First-principles data

Task: estimate the PBEsol result for half-Heusler LuPtBi.
Answer: ΔE_f -0.98 eV/atom